1. YZnGaO4 (#160): hybrid DFT (HSE06) volume 12 Å³/atom
2. Co6RhPd (#187), transition: Curie: PBE force theorem, Monte Carlo Curie temperature by the force theorem 1288 K
3. Sb2SiO5 (#36): r²SCAN+D4 density 5.42 g/cm³, energy above competing phases 49 meV/atom
4. Ni2Ir3Be (#123): DFT (r2SCAN) largest atomic moment 0.51 μB, magnetisation 0.00 T, size of the spin polarisation at Fermi level 0.0 %, lead of parallel spins over the best other order -6 meV per magnetic atom